Calculated properties

Compound & Symmetry & Method & Remark & Energy of mixing from SrF2 and HgF2 in the Fm-3m structure [meV/atom] \\
\hline
SrHg3F8 & #221 & HSE06 & doubtful: it includes the strain energy of another functional's geometry & 4.904 \\